Calculations on Sn2Ga2In [No. 127] with r²SCAN yield a DOS at the Fermi level (SOC included) of 0.49 per eV per atom. With r2SCAN+rVV10, we obtain for C8H7N3O4 [No. 2] an elastic modulus c44 of 15.3 GPa, an elastic modulus c55 of 15.2 GPa, an elastic modulus c66 of 14.4 GPa, an elastic modulus c14 of -5.5 GPa, an elastic modulus c15 of -1.9 GPa and an elastic modulus c16 of -8.1 GPa.